Sn₃S₂Se in No. 123, with the lattice vectors of Pb₃S₂Se / r2SCAN / mean nearest-neighbour (NN) spacing: 2.981 Å / mean bond length between the Sn site and its 6 nearest neighbours: 3.023 Å
TiO2 in C2/m, on the lattice of HfO2 / HSE06 / mean nearest-neighbour (NN) spacing: 1.902 Å / mean bond length between the Ti site and its 6 nearest neighbours: 2.070 Å
strontium metaplumbate (SrPbO₃) in No. 148, with the lattice vectors of BaPbO₃ / r2SCAN / mean nearest-neighbour (NN) spacing: 2.279 Å / mean bond length between the Sr site and its 6 nearest neighbours: 2.646 Å
scheelite-type scandium orthovanadate in No. 88, under biaxial strain of +2% in the (110) plane, other dimensions fixed / r2SCAN / mean nearest-neighbour (NN) spacing: 1.812 Å / shortest V–neighbor distance in the first coordination shell: 1.727 Å / first-shell V bond distance (max.): 1.742 Å
NiPtAl₂ in No. 123, with the lattice vectors of RuPtAl₂ / r2SCAN / mean nearest-neighbour (NN) spacing: 2.607 Å / mean bond length between the Ni site and its 8 nearest neighbours: 2.607 Å
Sr2MnO3 in Immm, on the lattice of Sr2CuO3 / r2SCAN / mean nearest-neighbour (NN) spacing: 2.131 Å / mean bond length between the Mn site and its 4 nearest neighbours: 1.955 Å
Ga₂Al₂PAs₃ in No. 160, with the lattice vectors of In₂Al₂PAs₃ / r2SCAN / mean nearest-neighbour (NN) spacing: 2.511 Å / mean bond length between the Ga site and its 4 nearest neighbours: 2.520 Å
NbAu₃ in No. 194, with the lattice vectors of NbPd₃ / r2SCAN / mean nearest-neighbour (NN) spacing: 2.746 Å / mean bond length between the Au site and its 12 nearest neighbours: 2.788 Å